formula & symmetry & theory & result \\
\hline
tetragonal Tl$_{2}$HgGeTe$_{4}$ & I-42m & r2SCAN+rVV10 shifted to the HSE06 gap & computed onset above band gap 0.47 eV; onset of direct absorption at 10 per μm 1.55 eV; direct absorption at 589 nm 20 per μm; efficiency of an ideal solar cell 0.5 μm thick by direct absorption 7.5 % \\
orthorhombic CsYZnTe$_{3}$ (cesium yttrium zinc telluride) & Cmcm & r2SCAN+rVV10 shifted to the HSE06 gap & computed onset above band gap 0.17 eV; onset of direct absorption at 10 per μm 2.86 eV; direct absorption at 589 nm 0.00 per μm; efficiency of an ideal solar cell 0.5 μm thick by direct absorption 14.5 % \\
monoclinic Li$_{2}$MnSnCl$_{8}$ (lithium manganese tin chloride) & P2/m & r2SCAN+U+rVV10 shifted to the HSE06 gap & computed onset above band gap 0.88 eV; onset of direct absorption at 10 per μm 4.08 eV; direct absorption at 589 nm 0.00 per μm; efficiency of an ideal solar cell 0.5 μm thick by direct absorption 1.7 % \\
tetragonal Cs$_{2}$NiBr$_{5}$ (cesium nickel bromide) & I4mm & r2SCAN+U+rVV10 shifted to the HSE06 gap & computed onset above band gap 0.13 eV; onset of direct absorption at 10 per μm 1.08 eV; direct absorption at 589 nm 2.1 per μm; efficiency of an ideal solar cell 0.5 μm thick by direct absorption 24.3 % \\
monoclinic CsRbAuP (cesium rubidium gold phosphide) & P2$_{1}$/m & r2SCAN+rVV10 shifted to the HSE06 gap & computed onset above band gap 0.22 eV; onset of direct absorption at 10 per μm 2.26 eV; direct absorption at 589 nm 3.1 per μm; efficiency of an ideal solar cell 0.5 μm thick by direct absorption 24.5 % \\
trigonal SrBeAsH & P3m1 & r2SCAN shifted to the HSE06 gap & computed onset above band gap 0.89 eV; onset of direct absorption at 10 per μm 3.17 eV; direct absorption at 589 nm 0.00 per μm; efficiency of an ideal solar cell 0.5 μm thick by direct absorption 2.6 % \\
orthorhombic CrSbTe$_{3}$ & Pnma & r2SCAN+rVV10 shifted to the HSE06 gap & computed onset above band gap 0.28 eV; onset of direct absorption at 10 per μm 1.46 eV; direct absorption at 589 nm 48 per μm; efficiency of an ideal solar cell 0.5 μm thick by direct absorption 23.8 % \\
rhombohedral Zr$_{6}$CI$_{12}$ & R-3 & r2SCAN+rVV10 shifted to the HSE06 gap & computed onset above band gap 0.12 eV; onset of direct absorption at 10 per μm 1.44 eV; direct absorption at 589 nm 11 per μm; efficiency of an ideal solar cell 0.5 μm thick by direct absorption 18.3 % \\
Pb3Bi2S6 & C2/m & r2SCAN+rVV10 shifted to the HSE06 gap & computed onset above band gap 0.59 eV; onset of direct absorption at 10 per μm 2.12 eV; direct absorption at 589 nm 9.6 per μm; efficiency of an ideal solar cell 0.5 μm thick by direct absorption 18.6 % \\
orthorhombic CuAu$_{3}$F$_{9}$ (copper gold fluoride) & C222$_{1}$ & r2SCAN shifted to the HSE06 gap & computed onset above band gap 0.03 eV; onset of direct absorption at 10 per μm 2.49 eV; efficiency of an ideal solar cell 0.5 μm thick by direct absorption 23.1 % \\
monoclinic C$_{5}$H$_{5}$Cl$_{2}$Ru & C2/c & r2SCAN+rVV10 shifted to the HSE06 gap & computed onset above band gap 0.01 eV; onset of direct absorption at 10 per μm 3.35 eV; direct absorption at 589 nm 0.00 per μm; efficiency of an ideal solar cell 0.5 μm thick by direct absorption 11.4 % \\
monoclinic Rb$_{2}$LaBiTe$_{4}$ (rubidium lanthanum bismuth telluride) & P2/m & r2SCAN shifted to the HSE06 gap + SOC & computed onset above band gap 0.22 eV; onset of direct absorption at 10 per μm 1.97 eV; direct absorption at 589 nm 18 per μm; efficiency of an ideal solar cell 0.5 μm thick by direct absorption 25.0 % \\
CsRbAsP2 & Fmmm & r2SCAN+rVV10 shifted to the HSE06 gap & computed onset above band gap 0.37 eV; onset of direct absorption at 10 per μm 1.73 eV; direct absorption at 589 nm 30 per μm; efficiency of an ideal solar cell 0.5 μm thick by direct absorption 22.5 % \\
triclinic MgMn$_{5}$Cr(PO$_{4}$)$_{6}$ & P1 & r2SCAN+U shifted to the HSE06 gap & computed onset above band gap 0.07 eV; onset of direct absorption at 10 per μm 2.78 eV; direct absorption at 589 nm 0.00 per μm; efficiency of an ideal solar cell 0.5 μm thick by direct absorption 11.3 % \\
trigonal RaGaAtO$_{6}$ & P312 & r2SCAN shifted to the HSE06 gap & computed onset above band gap 0.54 eV; onset of direct absorption at 10 per μm 3.46 eV; direct absorption at 589 nm 0.00 per μm; efficiency of an ideal solar cell 0.5 μm thick by direct absorption 3.9 % \\
monoclinic RbGdFeO$_{3}$ (rubidium gadolinium iron oxide) & P2$_{1}$/m & r2SCAN+U shifted to the HSE06 gap & computed onset above band gap 0.16 eV; onset of direct absorption at 10 per μm 4.11 eV; direct absorption at 589 nm 0.00 per μm; efficiency of an ideal solar cell 0.5 μm thick by direct absorption 8.4 % \\